Simulation summary

A substitutional In atom next to a Si self-interstitial (In(Si)–Siᵢ) in diamond cubic silicon (lowest-energy configuration for each charge state) was studied in r2SCAN meta-GGA, where its relaxation volume (charge 0) equals 19.9 Å³, its slope of the formation energy with tensile biaxial strain in the (001) plane (charge 0, minimum over orientations) equals -157 meV/%, its slope of the formation energy with tensile biaxial strain in the (001) plane (charge 0, maximum over orientations) equals -144 meV/%, its slope of the formation energy with tensile strain under uniaxial stress along [110] (charge 0, minimum over orientations) equals -99 meV/% and its slope of the formation energy with tensile strain under uniaxial stress along [110] (charge 0, maximum over orientations) equals -43 meV/%. Au in an interstitial position (Auᵢ) in 4H-silicon carbide (lowest-energy configuration for each charge state) was studied in HSE06 hybrid DFT (remark: not checked against measurements), where its relaxation volume (charge +1, Fermi level at the valence band top) equals 17.5 Å³, its relaxation volume (charge +1, Fermi level at the conduction band bottom) equals 17.9 Å³, its slope of the formation energy with tensile biaxial strain in the (001) plane (charge +1, Fermi level at the valence band top) equals -486 meV/%, its slope of the formation energy with tensile strain under uniaxial stress along [100] (charge +1, Fermi level at the valence band top, minimum over orientations) equals -195 meV/% and its slope of the formation energy with tensile strain under uniaxial stress along [100] (charge +1, Fermi level at the valence band top, maximum over orientations) equals -191 meV/%. Lu at the Hf position (Lu(Hf)) in ferroelectric orthorhombic hafnium oxide (lowest-energy configuration for each charge state) was studied in HSE06 hybrid DFT (remark: not checked against measurements), where its relaxation volume (charge -1, Fermi level at the valence band top) equals 5.4 Å³, its relaxation volume (charge -1, Fermi level at the conduction band bottom) equals 4.0 Å³, its slope of the formation energy with tensile biaxial strain in the (001) plane (charge -1, Fermi level at the valence band top) equals -96 meV/% and its slope of the formation energy with tensile strain under uniaxial stress along [100] (charge -1, Fermi level at the valence band top) equals -6 meV/%.